Simulation summary

Formula  Symmetry  Functional  Calculated bandgap energy [eV]  observed
LiSr2IrO6  #36  DFT (r2SCAN)  0.00  -
LiTa2N3  #59  DFT (r2SCAN)  0.00  -
Zn37Mn2PtTe40  Pm  r2SCAN+rVV10  0.12  -
N2H8ThW6S20Br8Cl6  #2  HSE06+D3  3.04  -
Sc6SeO12  R-3  hybrid DFT (HSE06)  4.55  -
NiP2  Pbca  DFT (r2SCAN)  0.00  NiP2 (monoclinic, C2/c): band gap 0.5 eV (polycrystal, thermal gap extrapolated to 0 K, resistivity vs temperature)
BeAl2Si34C36  #8  DD-r2SCANH  3.09  -
BeThSiO5  #14  hybrid DFT (HSE06)  6.61  -
NaLaO(SO4)  P21/c  DFT (r2SCAN)  5.12  -
LiSrBiMoO6  #33  DFT (r2SCAN)  3.31  -
GaAlS2  R3m  hybrid DFT (HSE06)  2.11  -
ZnInBr3  #62  hybrid DFT (HSE06)  2.30  -
Ba7PoS6  #148  hybrid DFT (HSE06)  2.65  -
ordered Na1.5Li1.5Sb  #156  HSE06 with spin-orbit coupling  1.24  -
CaLaAlSiN4  #4  hybrid DFT (HSE06)  4.04  -
TiB4  #12  DFT (r2SCAN)  0.00  -